First-principles data

formula, space group, system, method, theoretical smallest direct gap [eV], experimental value
Sc2Ge2Te5, "P-3m1, trigonal", "uniaxially strained by -4.5% along [1-100], zero transverse strain", GLLB-SC, 0.846, -
ordered Al0.25In0.25Ga0.5Sb, "P-4m2, tetragonal", "biaxially strained by -1.5% in the (100) plane, cell otherwise fixed", DFT (r2SCAN), 0.340, -
SnHfO4, "I4_1md, tetragonal", -, HSE06@PBE, 3.762, -
Ta3SbO10, Pm, -, DFT-PBE, 2.281, -
Ga3AlAs4, Amm2, at 1.5 GPa, DFT-PBE, 0.835, "Ga0.75Al0.25As (alloy, F-43m): band gap = 1.81 eV (film, 300 K, direct, reflectivity)"
WZ aluminum arsenide, -, lattice fixed to that of GaAs, DFT-PBE, 1.677, unstrained AlAs (F-43m): smallest direct gap = 3.0 eV (300 K)
ordered Ga0.5Sc0.5BN2, "Cm, monoclinic", lattice fixed to that of GaAlB2N4, DFT-PBEsol, 2.423, -
cubic barium titanate, "Pm-3m, cubic", +2.4% (001) biaxial strain, hybrid DFT (HSE06), 3.044, "unstrained BaTiO3 (Pm-3m): band gap = 3.41 eV (thermal gap from high-temperature equilibrium conductivity (above 600 C), conductivity minimum vs PO2)"